DFT results

Formula; Symmetry; Case; Theory; Remark; Result; measured
In2Al2BP5; Cm, no. 8; -; hybrid DFT (HSE06); -; ΔHf -0.35 eV per atom; -
Ta4W3Ru; Pmmm, no. 47; neutral nitrogen interstitial, pure-element reservoirs, 32-atom supercell; hybrid DFT (HSE06); doubtful: it includes the strain energy of another functional's geometry; energy of formation -0.78 eV; -
(010) MgCd3HgTe5 surface; Cm, no. 8; 4.6 Å thick; PET-OMat-S (machine-learned potential); -; γ_surf 0.16 J m-2; -
NbVP; P31m; neutral Nb vacancy, 27-atom cell, from the pure elements; PET-OMAD-S (machine-learned potential); -; energy of formation 2.64 eV; -
Ag5Se4; I4/m; Cu substituting for Ag (6-fold site), 1 in 15; DFT (r2SCAN); -; D(E) averaged from about 0.4 eV below to about 0.4 eV above EF 0.493 states/eV per atom; -
Cd4HgS2Se3; R3m, no. 160; -; Stillinger-Weber (force field); -; "shear modulus (VRH average) 31.59 GPa; Young's modulus (Voigt–Reuss–Hill average) 79.79 GPa; elastic stiffness c11 101.4 GPa; elastic stiffness c12 34.90 GPa; elastic stiffness c13 31.91 GPa; elastic stiffness c33 104.9 GPa"; -
Cu2HgGeTe4; Pmn2_1, no. 31; -; PET-OMAD-S+D3(BJ) (machine-learned potential); -; volume 27.1 Å³/atom; -
brookite (titanium dioxide); -; (010) surface, 9.2 Å thick; Buckingham (force field); -; γ_surf 2.17 J m-2; TiO2 (brookite, Pbca): mean surface energy = 1 J/m² (calorimetry)
Cd6S4SeTe; R3; neutral Cd vacancy (next to 4 S), 24-atom cell, from the pure elements; AM05; doubtful: it includes the strain energy of another functional's geometry; energy of formation 3.69 eV; -
AsP3; R3m; Se substituting for As, 1 in 16; HSE06+D3(BJ); -; D(E) averaged from about 0.4 eV below to about 0.4 eV above EF 0.134 states/eV per atom; -
CrFePd3Pt3; Amm2, no. 38; -; DFT (r2SCAN); -; "D(E) averaged from about 0.4 eV below to about 0.4 eV above EF 0.926 states/eV per atom; spin polarization around the Fermi energy 21.72 %; maximum atom-resolved spin moment 3.533 Bohr magnetons; mixing enthalpy with respect to P4/mmm CrFePt6 and P4/mmm CrFePd6 -15.87 meV/atom"; -
Rh2Cu2Zn3; R-3m; (0001) surface, 18.1 Å film; MS-PBEl; doubtful: it includes the strain energy of another functional's geometry; γ_surf 1.46 J m-2; -
(11-20) SrCa2Mg2Ga2 surface; R-3m, no. 166; 9.7 Å thick; DFT (r2SCAN); -; "⟨dNN⟩ 2.941 Å; film thickness (nucleus to nucleus) 8.010 Å; min. internuclear distance 2.708 Å"; -
(110) Co3Pt5 surface; P4/mmm, no. 123; 9.5 Å thick; HSEsol; doubtful: it includes the strain energy of another functional's geometry; γ_surf 2.23 J m-2; -
Yb4Bi3; I-43d, no. 220; neutral xenon interstitial, simulation box of 28 atoms; hybrid DFT (HSE06); -; D(E) averaged from about 0.4 eV below to about 0.4 eV above EF 0.497 states/eV per atom; -
HfZrCN; P3m1; (11-20) surface, 8.0 Å film; optB88-vdW; -; D(E) averaged from about 0.2 eV below to about 0.2 eV above EF 0.381 states/eV per atom; -
(010) CeRuSn surface; C2/m, no. 12; 4.8 Å thick; hybrid DFT (HSE06); -; vacuum work function 3.85 eV; -
(11-20) Ga3B2P3Sb2 surface; R3m, no. 160; 7.5 Å thick; DFT (PBEsol); -; γ_surf 0.50 J m-2; -
CuBS2; I-42d, no. 122; gallium on the boron site, 1 out of 10; r2SCAN+D3(BJ); -; ΔE_sub -0.52 eV; -
Sr2PtAuN; P4/mmm; neutral Au-on-Sr antisite, 30-atom cell, from the pure elements; PET-OMat-S (machine-learned potential); -; energy of formation 2.73 eV; -
(110) ScHfCo2 surface; P4/mmm, no. 123; 8.8 Å thick; PET-OMat-S (machine-learned potential); -; γ_surf 1.60 J m-2; -
β-magnesium orthosilicate; -; sodium on the magnesium site (site 1 of 3), 1 out of 8; DFT-LDA; doubtful: it includes the strain energy of another functional's geometry; ΔE_sub 4.74 eV; -
Al2InGaTeSeS2; Pm, no. 6; -; DFT (r2SCAN); -; ΔHf -0.67 eV per atom; -
Zr8PdPt7Sn2Ge2Si4; Cm, no. 8; -; r2SCAN0; -; mixing enthalpy with respect to Pm Zr4Pt4SnGeSi2 and Pm Zr4Pd4SnGeSi2 2.166 meV/atom; -